DFT results

Na2CdPuS4 (P2/m) by r²SCAN → hole eff. mass (12° from [101]) 1.1 m_0, hole eff. mass (9° from [10−1]) 2.6 m_0, hole effective mass along b 3.4 m_0
La2 O1 Sc2 Sn2 (No. 139) by r²SCAN → shear modulus of elasticity 45.0 GPa, Young's modulus (Y) 113 GPa, Poisson's ratio (μ) 0.25, ρ 6.03 g/cm3, bulk modulus of elasticity 74.9 GPa, universal anisotropic index 0.63
Ag3 Al2 Ca1 (No. 191) by r²SCAN → electric field gradient V_zz at Al -2.07 ×10²¹ V/m², asymmetry parameter of the electric field gradient at Al 0.00, magnitude of C_Q(Al) 7.34 MHz, highest NQR transition frequency for Al 2.20 MHz
C15H16N4O2 (No. 9) by r²SCAN+rVV10 → H–N nearest-neighbor distance 1.02 Å, C–H nearest-neighbor distance 1.08 Å, C–O nearest-neighbor distance 1.24 Å, C–N nearest-neighbor distance 1.33 Å
La2Ni9In (Cmmm) by r²SCAN → shear modulus of elasticity 56.0 GPa, Young's modulus (Y) 148 GPa, Poisson's ratio (μ) 0.32, ρ 8.55 g/cm3, bulk modulus of elasticity 135 GPa, universal anisotropic index 0.37
Mg2 Na14 O9 (No. 147) by r²SCAN → E_hull 3 meV per atom, atomization energy per atom 3.37 eV/atom, ρ 2.47 g/cm3
Br5 Cl1 Os1 (No. 2) by r²SCAN+rVV10 → average volume per atom 29.3 Å³ per atom
H2 Ho1 O4 Tb1 (No. 6) by r²SCAN (remark: 4f levels left out) → computed E_g (direct) 4.71 eV
Cr1 P1 S3 (No. 62) by r²SCAN+rVV10 → hole effective mass along b 1.3 m_0, m*_h,∥c 1.8 m_0, m*_h,a 2.2 m_0
C13H23BrO (No. 4) by HSE06 → computed energy band gap 5.55 eV
Au6 Cu2 Ge1 (No. 12) by r²SCAN → density of states at the Fermi energy 0.31 per eV per atom
Ca4 Cu2 Mg3 (No. 12) by r²SCAN → NN Cu–Cu separation 2.46 Å, Mg–Cu nearest-neighbor distance 2.68 Å, Ca–Cu nearest-neighbor distance 2.96 Å, Ca–Mg nearest-neighbor distance 3.36 Å
In5 Ir1 (No. 51) by r²SCAN → resistivity–mean free path product along the worst axis 30.2 ×10⁻¹⁶ Ω m²
NaZnSb (P4/nmm) by r²SCAN → interband absorption edge 1.64 eV, total solar absorptance of an opaque surface 62 %, luminous transmittance of a 10 nm thick film 30 %, energy width ΔE of the hyperbolic window 0.06 eV, mean interband ε″ (800–2500 nm) 0.46
Ag2 In1 Mg1 (No. 194) by r²SCAN → interband part of Im ε(ω) at a photon energy of 3 eV 10, interband part of Im ε(ω) at a photon energy of 5 eV 2.3
Ca1 Eu3 Nb2 O9 (No. 164) by r²SCAN → saturation magnetisation μ_0M_s 1.15 T
Rb3Pr2NdO6 (C2/m) by r²SCAN (remark: 4f levels left out) → E_hull 0.0 meV per atom, ρ 5.62 g/cm3
LaPd4Si12 (Im-3) by r²SCAN → average volume per atom 17.3 Å³ per atom
As1 Mg2 Pd3 (No. 166) by r²SCAN → average volume per atom 16.6 Å³ per atom
Ca1 Cr1 F6 K1 (No. 163) by r²SCAN+U → electric field gradient V_zz at F 7.46 ×10²¹ V/m², asymmetry parameter of the electric field gradient at F 0.23
B1 O5 Sr3 (No. 140) by r²SCAN → net magnetization 0.11 Bohr magnetons per atom
Eu3 In1 O1 (No. 221) by r²SCAN+rVV10 → mean atoms-in-molecules (AIM) basin volume for Eu 22.1 Å³, mean atoms-in-molecules (AIM) basin volume for In 44.9 Å³, mean atoms-in-molecules (AIM) basin volume for O 13.6 Å³
CH8N3O3P (No. 4) by HSE06 → computed energy band gap 7.29 eV
B2 Co1 Fe4 Si1 (No. 140) by r²SCAN → interband part of Im ε(ω) at a photon energy of 0.5 eV 72, interband part of Im ε(ω) at a photon energy of 0.75 eV 49, interband part of Im ε(ω) at a photon energy of 1 eV 30, interband part of Im ε(ω) at a photon energy of 1.25 eV 21, interband part of Im ε(ω) at a photon energy of 1.5 eV 18, interband part of Im ε(ω) at a photon energy of 2 eV 18
C12H8Cl2N4Ni (No. 43) by r²SCAN+rVV10 → electron m* (∥ c) 1.4 m_0, electron effective mass along the a axis 22 m_0, m_e*[010] 30 m_0
Fe2 Ga1 Mn1 (No. 71) by r²SCAN → iron 3d occupation number per atom 6.7, mean energy of the filled iron 3d states measured from the Fermi level -2.46 eV, manganese 3d occupation number per atom 5.8, mean energy of the filled manganese 3d states measured from the Fermi level -2.26 eV, gallium 4s occupation number per atom 1.3, mean energy of the filled gallium 4s states measured from the Fermi level -7.43 eV
Cr1 Mo1 Ta2 (No. 123) by r²SCAN → net magnetization 0.00 Bohr magnetons per atom
Bi1 Mg3 Rh1 (No. 6) by r²SCAN → color coordinate L* 79, CIE a* 1, CIELAB b* 2, chroma in the CIE L*a*b* colour space 2
Pt2 Y2 Zn1 (No. 71) by r²SCAN → resistivity–mean free path product along the worst axis 32.1 ×10⁻¹⁶ Ω m²
Br6 Pb1 Tl4 (No. 167) by r²SCAN+rVV10 → thallium 6s occupation number per atom 2.0, thallium 6s band centre (filled states only, valence band top at zero) -3.75 eV, thallium 6p occupation number per atom 0.8, lead 6s occupation number per atom 1.9, lead 6s band centre (filled states only, valence band top at zero) -6.46 eV, lead 6p occupation number per atom 1.4
Cr1 Mg2 N4 Zn1 (No. 121) by r²SCAN with spin–orbit coupling → magnitude of the valence-band spin splitting 2 meV, energy separation of the spin-split conduction bands 0.00 meV, k-linear conduction-band spin-splitting coefficient 0.05 eV Å
Mo1 Ti1 (No. 65) by r²SCAN → mean net atomic charge of Ti from Bader analysis 0.92 e, mean net atomic charge of Mo from Bader analysis -0.92 e